## TaNbC2 [Cm]
PET-MAD-S 1.6 (machine-learned potential) results
lowest optical-branch frequency at the BZ center (negative for an imaginary mode): 63.53 cm-1

## Nb2SeC [Imm2]
SevenNet-0 (machine-learned potential) results
remark: doubtful: it relaxed to a cell whose proportions differ from the given one's by over 8%
lowest optical-branch frequency at the BZ center (negative for an imaginary mode): 78.45 cm-1

## Al3PAs2 [P3m1], +1% biaxial (0001) strain at constant perpendicular cell length
GGA-PBEsol results
lowest optical-branch frequency at the BZ center (negative for an imaginary mode): 66.56 cm-1
orientationally averaged electronic relative permittivity εr,∞: 9.199

## KMgSb [P4/nmm], -4.5% biaxial (001) strain at constant perpendicular cell length
DFT-LDA results
lowest optical-branch frequency at the BZ center (negative for an imaginary mode): 78.81 cm-1
orientationally averaged electronic relative permittivity εr,∞: 7.756
orientationally averaged refractive index in the long-wavelength limit: 2.785

## SrRh2 [Fd-3m]
DFT-LDA results
lowest optical-branch frequency at the BZ center (negative for an imaginary mode): 98.43 cm-1

## H2GeMoO6 [R-3]
SevenNet-l3i5 (machine-learned potential) results
lowest optical-branch frequency at the BZ center (negative for an imaginary mode): -1538 cm-1

## SnSSe, ultrathin sheet, lattice fixed to that of PtSSe
r²SCAN results
lowest optical-branch frequency at the BZ center (negative for an imaginary mode): 141.0 cm-1

## Sn3S2Se [I4/mmm]
GGA-PBEsol results
lowest optical-branch frequency at the BZ center (negative for an imaginary mode): 15.45 cm-1